Q: What does TASK on r2SCAN geometries give for Al-doped 3C-SiC (F-43m) with 3.12% of the C sites substituted (1.5×10²¹ cm⁻³) (periodic array of neutral dopants, at the undoped r2SCAN lattice, no spin-orbit coupling) (remark: not checked against measurements)?
A: The net magnetic moment per dopant is 1 μ_B, the Al magnetic moment is 0.15 μ_B and the spin moment on the atoms adjacent to Al is 0.20 μ_B.

Q: What does r2SCAN give for Ga-doped 3C-SiC (F-43m) with 3.7% of the Si sites substituted (1.8×10²¹ cm⁻³) (periodic array of neutral dopants, at the undoped r2SCAN lattice, site symmetry -43m) (remark: not checked against measurements; the moment in the relaxation may come from a coarse k-mesh)?
A: The net magnetic moment per dopant is 0.25 μ_B.

Q: What does TASK on r2SCAN geometries give for W-doped SnO2 (P42/mnm, 3.12% of Sn sites substituted, 8.6×10²⁰ cm⁻³) (periodic array of neutral dopants, at the undoped r2SCAN lattice, no spin-orbit coupling) (remark: not checked against measurements; dopant states pin the Fermi level, so the carrier count is an estimate)?
A: The net magnetic moment per dopant is 1.19 μ_B, the W magnetic moment is 1.02 μ_B and the spin moment on the atoms adjacent to W is -0.16 μ_B.

Q: What does LAK on r2SCAN+rVV10 geometries give for 2H-MoSe2 (P63/mmc) with 6.25% of the Se atoms replaced by Cl (2.0×10²¹ cm⁻³) (bulk layered crystal, periodic array of neutral dopants, at the undoped r2SCAN+rVV10 lattice, no spin-orbit coupling) (remark: not checked against measurements; its carriers are neither clearly free nor bound)?
A: The net magnetic moment per dopant is 0.99 μ_B, the Cl magnetic moment is 0.04 μ_B and the spin moment on the atoms adjacent to Cl is 1.29 μ_B.

Q: What does r2SCAN give for 4H-SiC:Bi (P63mc, [Bi] = 1.0×10²¹ cm⁻³, 2.08% of Si sites) (periodic array of neutral dopants, site beside 4 C (quasi-cubic), at the undoped r2SCAN lattice, site symmetry 3m, no spin-orbit coupling) (remark: not checked against measurements; another form is close in energy, and other methods may prefer it; its carriers are neither clearly free nor bound)?
A: The net magnetic moment per dopant is 0.17 μ_B, the Bi magnetic moment is 0.03 μ_B and the spin moment on the atoms adjacent to Bi is 0.06 μ_B.

Q: What does LAK on r2SCAN geometries give for 4H-SiC:B (P63mc, [B] = 1.3×10²¹ cm⁻³, 2.78% of C sites) (periodic array of neutral dopants, site beside 4 Si (quasi-cubic), at the undoped r2SCAN lattice, site symmetry 3m, no spin-orbit coupling) (remark: not checked against measurements; another form is close in energy, and other methods may prefer it; its carriers are neither clearly free nor bound)?
A: The net magnetic moment per dopant is 0.62 μ_B, the B magnetic moment is 0.11 μ_B and the spin moment on the atoms adjacent to B is 0.07 μ_B.

Task: estimate the HSE06 on r2SCAN geometries result for Si3Ge (P-4m2) at a substitutional N doping level of 1.5×10²¹/cm³ (12.5% of Ge positions) (ordered alloy, periodic array of neutral dopants, at the undoped r2SCAN lattice, site symmetry m, no spin-orbit coupling) (remark: not checked against measurements; another form is close in energy, and other methods may prefer it).
Answer: net magnetic moment per dopant 1 μ_B, N magnetic moment 0.05 μ_B and spin moment on the atoms adjacent to N 0.23 μ_B

Task: estimate the TASK on r2SCAN geometries result for 4H-SiC:Sb (P63mc, [Sb] = 3.0×10²¹ cm⁻³, 6.25% of C sites) (periodic array of neutral dopants, site beside 4 Si (hexagonal), at the undoped r2SCAN lattice, site symmetry 3m, no spin-orbit coupling) (remark: not checked against measurements; another form is close in energy, and other methods may prefer it).
Answer: net magnetic moment per dopant 0.64 μ_B, Sb magnetic moment 0.07 μ_B and spin moment on the atoms adjacent to Sb 0.11 μ_B

Task: estimate the TASK on r2SCAN geometries result for Ga-doped 3C-SiC (F-43m) with 3.12% of the C sites substituted (1.5×10²¹ cm⁻³) (periodic array of neutral dopants, at the undoped r2SCAN lattice, no spin-orbit coupling) (remark: not checked against measurements).
Answer: net magnetic moment per dopant 1 μ_B, Ga magnetic moment 0.22 μ_B and spin moment on the atoms adjacent to Ga 0.18 μ_B

Task: estimate the HSE06 on r2SCAN geometries result for Al-doped 3C-SiC (F-43m) with 3.7% of the C sites substituted (1.8×10²¹ cm⁻³) (periodic array of neutral dopants, at the undoped r2SCAN lattice, no spin-orbit coupling) (remark: not checked against measurements).
Answer: net magnetic moment per dopant 1 μ_B, Al magnetic moment 0.15 μ_B and spin moment on the atoms adjacent to Al 0.22 μ_B

Task: estimate the TASK on r2SCAN geometries result for N-doped 3C-SiC (F-43m) with 3.12% of the Si sites substituted (1.5×10²¹ cm⁻³) (periodic array of neutral dopants, at the undoped r2SCAN lattice, site symmetry 3m, no spin-orbit coupling) (remark: not checked against measurements).
Answer: net magnetic moment per dopant 1 μ_B, N magnetic moment 0.24 μ_B and spin moment on the atoms adjacent to N 0.28 μ_B

Task: estimate the TASK on r2SCAN geometries result for P-site-doped InP (F-43m) with 6.1×10²⁰ O atoms per cm³ (3.12% of that sublattice) (periodic array of neutral dopants, at the undoped r2SCAN+rVV10 lattice, no spin-orbit coupling) (remark: not checked against measurements; its carriers are neither clearly free nor bound).
Answer: net magnetic moment per dopant 0.92 μ_B, O magnetic moment -0.04 μ_B and spin moment on the atoms adjacent to O 0.12 μ_B

Task: estimate the r2SCAN result for heavily cerium-doped β-Ga2O3 (C2/m) with dopants occupying 8.33% of the gallium sites (3.2×10²¹ atoms/cm³) (periodic array of neutral dopants, site beside 6 O, at the undoped r2SCAN lattice, no spin-orbit coupling) (remark: not checked against measurements; dopant states pin the Fermi level, so the carrier count is an estimate).
Answer: net magnetic moment per dopant 0.87 μ_B, Ce magnetic moment 0.78 μ_B and spin moment on the atoms adjacent to Ce -0.03 μ_B

Task: estimate the LAK on r2SCAN geometries result for 4H-SiC (P63mc) with B on 1.56% of the C sites (7.6×10²⁰ cm⁻³) (periodic array of neutral dopants, site beside 4 Si (quasi-cubic), at the undoped r2SCAN lattice, site symmetry 3m, no spin-orbit coupling) (remark: not checked against measurements; another form is close in energy, and other methods may prefer it; its carriers are neither clearly free nor bound).
Answer: net magnetic moment per dopant 0.41 μ_B, B magnetic moment 0.06 μ_B and spin moment on the atoms adjacent to B 0.04 μ_B

Task: estimate the HSE06 on r2SCAN+rVV10 geometries result for V-doped 2H-WS2 (P63/mmc, 12.5% of W sites substituted, 2.3×10²¹ cm⁻³) (bulk layered crystal, periodic array of neutral dopants, at the undoped r2SCAN+rVV10 lattice, no spin-orbit coupling) (remark: not checked against measurements).
Answer: net magnetic moment per dopant 0.91 μ_B, V magnetic moment 0.79 μ_B and spin moment on the atoms adjacent to V -0.10 μ_B